Calculated properties

* gas-phase dissociative ionization e⁻ + AlCl(NMe2)2 → Al(NMe2)2⁺ + Cl + 2 e⁻: PBE0-D3(BJ)//ωB97X-D3(BJ) (remark: not checked against measurements) thermodynamic threshold energy at 0 K 11.48 eV
* the gas-phase ion-pair formation e⁻ + AuCl2 → AuCl⁺ + Cl⁻ + e⁻: PBE0-D3(BJ)//ωB97X-D3(BJ) (remark: not checked against measurements) thermodynamic threshold energy at 0 K 9.40 eV
* gas-phase dissociative electron attachment e⁻ + GaH2Et → GaH2 + C2H5⁻: ωB97M-V//ωB97X-D3(BJ) (remark: not checked against measurements) thermodynamic threshold energy at 0 K 3.24 eV
* Cl⁻ production by DEA to gas-phase IrCl2 with IrCl as the neutral fragment: ωB97M-V//ωB97X-D3(BJ) (remark: not checked against measurements) thermodynamic threshold energy at 0 K 0.33 eV